First-principles data

[DFT-r2SCAN] monoclinic Ag2SiSe3 [P2_1/c, no. 14], (010) surface plane, 3.4 Å thick: electron affinity (EA) = 3.47 eV